crystal, system, method, remark, static permittivity perpendicular to c (at fixed strain), static permittivity along c (at fixed strain)
wurtzite AlN with Ca on 8.33% of the cation sites and Ti on 8.33% of the cation sites, "(0001) film at +2% biaxial strain, one quasi-random Al40Ca4Ti4N48 cell", r2SCAN+rVV10, not checked against measurements, 9.39, 11.89
wurtzite AlN doped with 33.3% Lu on the cation sites, "(0001) film, equibiaxial strain -1%, one SQS realization, cell contents Al32Lu16N48", LDA, not checked against measurements, 9.54, 12.01
wurtzite AlN with 2.08% Be on the cation sublattice and 2.08% O on the anion sublattice, "zero external stress, random alloy modelled by one Al47BeN47O SQS", LDA, -, 8.10, 9.52
wurtzite GaN doped with 16.7% Gd on the cation sites, "(0001) film, equibiaxial strain +1%, one SQS realization, cell contents Ga40Gd8N48", PBEsol, not checked against measurements, 11.68, 13.78